Within DFT (LDA), In₂BiSbS₂ (space group Cm, no. 8) (remark: doubtful: it includes the strain energy of another functional's geometry) is found to have an energy of mixing from InSbS and InBiS in the C2/m structure of 0.060 meV/atom.